Calculated properties

compound, symmetry, case, method, remark, result
amorphous SiO2 with 2.1 OSiMe3 and 2.1 OH per nm², -, "C atom (in C11H20O2; bonded to O and 2 C, and to C of the surface) of reacted 2,2,6,6-tetramethyl-3,5-heptanedione (enol) (turned into C12H23O2 (with CH3 from the slab, on Si)), coverage 0.69 per nm²", HSE06 ΔSCF on r2SCAN+rVV10 geometries, "its lab check passed, but had no case like this; one small patch, and a learned potential made the glass; the surface is metastable, as it has a lower form; other products may be lower", "C 1s binding energy (referenced to the vacuum level of the adsorbate-free surface, calibrated to one measured line) 291.21 eV"
β-ZrF4 (-111) surface, -, "ligand transfer F* + Hhfac → hfac* + HF, which hands hfac to a top Zr atom (originally bonded to 6 F), 1.80 nm² surface cell", RPBE//r2SCAN+rVV10, not checked against measurements, "binding energy of the reactant on the surface before reaction (negative if bound) 0.30 eV; E_rxn, isolated reactants to isolated products 0.65 eV; reaction energy to the adsorbed products, referenced to the separated reactants, excluding desorption 1.11 eV; energy change on desorption of the gaseous product -0.46 eV"
gaseous Si(NMe2)3, -, name: tris(dimethylamido)silicon, G0W0@ωB97X-D3(BJ)//ωB97X-D3(BJ), not checked against measurements, "binding energy of occupied level 13, counted from the highest, with levels of like energy grouped 17.2 eV; binding energy of occupied level 14, counted from the highest, with levels of like energy grouped 20.1 eV; binding energy of occupied level 15, counted from the highest, with levels of like energy grouped 20.9 eV; binding energy of occupied level 16, counted from the highest, with levels of like energy grouped 22.8 eV; binding energy of occupied level 17, counted from the highest, with levels of like energy grouped 27.4 eV; binding energy of occupied level 18, counted from the highest, with levels of like energy grouped 27.9 eV"
gas-phase oxidative addition RhCp(CO) + H2S → RhHCp(SH)(CO), -, -, PBE0-D3(BJ)//ωB97X-D3(BJ), the same calculation in ωB97M-V missed its lab check on transition metals' reaction enthalpies, ΔHr(T = 298 K) -154.5 kJ/mol
the second transition state in the aqueous cleavage of the Si-N bond of Si(NH2)2(OH)-N(SiH3)2 (a cluster model of silicon nitride) by two HF, -, "3 further explicit waters, etchant at 1 mol/L, its parts already together, associative path; at this point: 2 H transfers", ωB97M-V/SMD//B3LYP-D4, -, Si-N WBO (bond to leaving group) 0.74; IAO atomic charge at the Si centre 1.82 e; IAO charge on the leaving N -1.33 e
m-ZrO2, -, "defect pair of substitutional tantalum on the zirconium site and substitutional carbon on the oxygen site, charge 0, spin 1/2, on the O site with 4 Zr at a mean 2.21 Å, about C1 symmetry, nucleus: Zr with 6 O at 2.04 to 2.31 Å and 1 C at 2.25 Å, 2.25 Å from the atom with the most spin", PBEsol on HSE06 geometries, hardly checked against measurements for such a metal; this charge is never the stable one; the isotropic part is numerically unsure by about 3 MHz; the isotropic part lacks core polarization, a_iso(⁹¹Zr) -24.4 MHz
In in place of one Ni atom in the top plane of the ferromagnetic Ni(100) surface, -, -, rev-vdW-DF2, -, z(In) − z(top atoms of clean surface) 0.62 Å; off-site displacement of In 0.62 Å; d_min(In–Ni) 2.59 Å; In Bader charge 0.41 e; Δm of the slab -1.8 μB; largest atomic displacement in the host lattice 0.05 Å
the reaction Ru(Me-amd)(CO)* → Ru(CO)* + Me-amd* on Al/Ru-terminated RuAl(110), -, "Me-amd: N,N'-dimethylacetamidinate", optB88-vdW//rev-vdW-DF2, this method puts whole depositions too far uphill, reaction energy for separately adsorbed reactants and products 0.50 eV
pristine Al(111), -, "C atom (in CO; bonded to O, and to Al of the surface) of the adsorbed product of the step CCTBA → CO* + C11H10Co2O5* (CCTBA dissociates at its Co-C bond), adsorbed at a surface density of 0.91 × 10¹⁴ per cm²", PBEsol ΔSCF on r2SCAN+rVV10 geometries, "its lab check passed, but had no case like this; the product may have lower forms", C 1s core-level binding energy relative to EF (calibrated against one experimental peak) 285.78 eV
gas-phase dissociation NbCl4(NEtMe) → NbCl3(NEtMe) + Cl, -, -, r2SCAN-D4//ωB97X-D3(BJ), not checked against measurements, dissociation energy at 0 K 3.23 eV
the gas-phase dissociation Si(NH2)(NMe2)2 → Si(NH2)(NMe2) + NMe2, -, -, CCSD(T)//ωB97X-D3(BJ), not checked against measurements, dissociation energy at 0 K 1.85 eV
Ru, "Fm-3m, cubic", cleavage along the (311) plane, r²SCAN, this method missed its lab check; r2SCAN probably overstates the clean faces' magnetism; leaves out plastic flow and lattice trapping, "mode I critical stress intensity factor from the Griffith criterion, minimized over crack-front directions 1.79 MPa m^0.5; maximum Griffith mode-I fracture toughness over crack-front directions 1.84 MPa m^0.5"
amorphous Si3N4 with 4.3 NH2 and 4.3 NH per nm², -, "reaction N-H* + InMe3 → N-InMe2* + CH4 (first ligand exchange), 1.16 nm² supercell", r2SCAN+rVV10, one patch of a glass that a learned potential made, transition-state Hirshfeld charge of the reacting hydrogen atom 0.04 e; transition-state Hirshfeld charge of the reacting indium atom 0.53 e; transition-state Hirshfeld charge of the reacting carbon atom -0.26 e
"short-circuited Pt/o-Hf0.5Zr0.5O2/Pt heterostructure (polar Pca2_1 phase, all layers (111)-oriented)", -, "6 cation planes thick, ordered alloy, fcc Pt strained to fit the film, abrupt single-domain model, polarization counted from cubic fluorite, polarized from bottom to top, with one O vacancy just under cation plane 3 from the bottom (by its place in the cubic fluorite), on a site that is threefold in the bulk, one per 45 Å², neutral cell", PBEsol on r2SCAN+rVV10 geometries, not checked against measurements; an electrode reconstructed; includes a local reversal of the film's polarization; the defect may be spread over several sites; includes a change in the film far from the defect; includes a slide or shear of the stack; includes the electrode's rearranging, uncorrected E_form per vacancy with μ set by O2 at 0 K 3.78 eV
reaction of H2O2 with GeH(OH)(SiH3)2 in water to give H2O and GeH(OOH)(SiH3)2, -, "1 M undissociated species in pure water, implicit solvent only", PBE0-D3(BJ)/SMD//B3LYP-D4, checked against only a few measurements, ΔrG(25 °C) 6.4 kJ/mol
dissociation of adsorbed Si3H8 into SiH3SiH2SiH2* and H* on the Ru/Si-terminated (110) surface of CsCl-type RuSi at a Cl precoverage of 7.2 nm⁻², -, surface cell area 0.97 nm², optB88-vdW//rev-vdW-DF2, "the same calculation in rev-vdW-DF2 missed its lab check on clean surfaces' barriers; the barrier may be too high, as the path starts above the reactants' lowest state; the saddle has no imaginary mode on a rigid slab; the surface itself rearranges; the layer rearranges into a higher form than its reference, and a lower one may exist; any barrier to entering the layer is left out; the saddle is mainly another motion than the bond's breaking", transition-state energy relative to the gas-phase reactant -1.01 eV
AlN, -, "substitutional arsenic on the nitrogen site, M_tot = 1 μ_B at q = +1, M_tot = 0 μ_B at q = 0", HSE06, such values missed their lab check, emission linewidth at 0 K for electron capture by the +1 charge state 0.54 eV
Cu2Al3, P-3m1, -, PBEsol on rescaled r2SCAN geometries, not checked against measurements, ballistic conductance per cross-sectional area of the bulk crystal for [10-10] transport at 300 K 0.591 ×10¹⁵ S/m²
In-Zn-O in the amorphous phase (In:Zn at. ratio 1:5), -, "O atom (bonded to 1 In and 2 Zn; to 1 In and 3 Zn without the defect; 2.99 Å from the defect) at interstitial H (charge -1; as H on metal; nearest metals Zn at 1.6 Å, Zn at 1.6 Å, Zn at 2.6 Å, Zn at 2.7 Å and Zn at 2.9 Å)", r²SCAN, such values missed their lab check; a learned potential made the glass; the structure isn't a minimum in HSE06; usually not the lowest form at this charge; includes a lasting rearrangement of the glass, electric quadrupole coupling constant C_Q of the O-17 nucleus -3.02 MHz; EFG asymmetry parameter η 0.36
dimerized (100) surface of Si0.5Ge0.5 with (2×1) periodicity and one hydrogen atom adsorbed on each dimer atom, -, "C atom (in C9H17N2Zr; bonded to 3 H and N; one of 4 alike) of the adsorbed product of the step Si-H* + ZrCp(NMe2)3 → Si-Zr(C5H5)(NMe2)2* + HNMe2, adsorbed at a surface density of 0.82 × 10¹⁴ per cm²", r2SCAN+rVV10, one random arrangement of the alloy; the product may have lower forms, C-H bond length (min) 1.09 Å; length of the longest carbon–hydrogen bond 1.10 Å; C–N bond length 1.45 Å; height z (z = 0 at the top heavy atom of the adsorbate-free surface) 3.4 Å
the reaction (CH3)3CNH* → CH3C(CH3)NH* + CH3* on Hf/N-terminated HfN(100), -, -, r2SCAN+rVV10//rev-vdW-DF2, the same calculation in rev-vdW-DF2 missed its lab check, "forward barrier Ea,fwd, referenced to the adsorbed reactant 1.42 eV"
diffusion of the pair of substitutional S and a vacancy on Cu sites along the coincidence interface of Al-terminated θ-CuAl2(001) with TiN(001), -, "near-coincidence 1:4 cell, rotated through 0°, TiN layer under 0.3% and 0.3% in-plane strain", PBEsol, "the same calculation in r2SCAN missed its lab check; an idealized interface; the defect's lowest form includes an antisite, and might come apart", segregation energy referenced to the identical defect in bulk CuAl2 (negative values favor segregation) -0.11 eV
gaseous NiCl2(tmeda)⁺, -, "quartet, cation of: dichloro(tetramethylethylenediamine)nickel", ωB97X-D3(BJ), a ground state's spin is unsure, Ni(center)–Cl(ligand) distance 2.092 Å; Ni(center)–N(ligand) distance 2.041 Å; angle between two Ni–Cl bonds 117 °; Cl–Ni–N valence angle 112 °; angle between two Ni–N bonds 89 °
CH3CH2OH* dissociation to CH2CH2OH* and H* on the PhEt-covered Mo(110) surface (1.7 PhEt/nm²), -, "1.75 nm² cell, PhEt: ethylbenzene", harmonic transition-state theory on RPBE//rev-vdW-DF2, the search may have missed a lower arrangement of the layer; any barrier to entering the layer is left out, "log10(reaction probability per collision from the gas) at 300 °C, site blocking by the layer ignored -14.0"
the reaction Rh(C2H4)2(Cp)* → Rh(C2H4)2* + (Cp)* on Rh(211) precovered with 7.9 O per nm², -, 1.78 nm² cell, optB88-vdW//rev-vdW-DF2, "the same calculation in rev-vdW-DF2 missed its lab check on clean surfaces' barriers; the layer rearranges into a higher form than its reference, and a lower one may exist; an adsorbate's ring lies on the surface, and has nearly left its metal; an adsorbed state may be short-lived; only an estimate, as no saddle converged", "forward barrier Ea,fwd, referenced to the adsorbed reactant 0.05 eV"
SiBr3N(CH3)2(ads) → N(CH3)2(ads) + SiBr3(ads) on Mo/Si-terminated t-MoSi2(110), -, -, harmonic transition-state theory on RPBE//rev-vdW-DF2, "an adsorbate has partly split; only an estimate, as no saddle converged", "200 °C forward rate constant, log10(k/s⁻¹) 1.8; 300 °C forward rate constant, log10(k/s⁻¹) 3.8; 400 °C forward rate constant, log10(k/s⁻¹) 5.2"
"Be-Ti codoped zincblende AlN with 12.5% and 12.5% of the cations replaced, respectively", -, "fully relaxed Al36Be6Ti6N48 supercell, one special quasi-random structure", r2SCAN+rVV10, not checked against measurements, energy relative to the wurtzite phase 30.8 meV per formula unit
hydroxylated (0001) surface of hexagonal La2O3 with 10.0 OH groups per nm², -, "F atom (in F5W; bonded to W, and to 2 La of the surface) of the adsorbed product of the step O-H* + WF6 → O-WF5* + HF, adsorbed at a surface density of 0.83 × 10¹⁴ per cm²", r2SCAN ΔSCF on r2SCAN+rVV10 geometries, "not checked against measurements; one of several forms of this termination; the surface is metastable, as it has a lower form; the product may have lower forms; a little less sure, as it converged slowly", F 1s XPS chemical shift referenced to the F atom bonded to W in the free WF6 molecule -5.43 eV; final-state effect on the F 1s core-electron binding energy shift from F bonded to W in gaseous WF6 -1.33 eV
bare Ir(111), -, "ordered monolayer of the phosphonic acid C12H11O3P (R-PO(OH)2 → RPO3H* + ½ H2, R = biphenyl-4-yl), 5.24 molecules per nm², 2 per cell", r2SCAN+rVV10 on rev-vdW-DF2 geometries, this kind of calculation missed its lab check; such changes were mostly too negative, change in work function after coating (Δφ) -3.29 eV
NbSi2, "P6_222, hexagonal", "substitutional lithium on the silicon site, chemical-potential range limited by precipitation of the pure elements or by vacancies forming spontaneously, without other compounds as competing phases", RPBE on r2SCAN geometries, not checked against measurements, heat of solution of bulk lithium at the Nb-rich limit 0.32 eV; heat of solution of bulk lithium at the Si-rich limit 1.11 eV
bare buckled-dimer Ge(100)-p(2×2) + O (1.6 nm⁻²), -, "recoil ejection of GeO from the surface, GeO incl. shared ligands, outward surface-normal recoil of 6.565 eV (one trajectory), 3 Ge-Ge, 1 Ge-O, 1 O-Ge surface bonds, Ge 0.82 Å below the top atom, 1.28 nm² cell, 0 K", r2SCAN molecular dynamics, -, upward displacement of the GeO after 180.13 fs 3.50 Å; upward displacement of the GeO after 237.76 fs 4.00 Å
m-HfO2, -, "defect pair of hydrogen at an interstitial site and substitutional niobium on the hafnium site, charge -1, C1 symmetry, local vibrational mode: the 3rd highest of 3", PBEsol at r2SCAN's lattice, -, harmonic frequency ω 938 cm^-1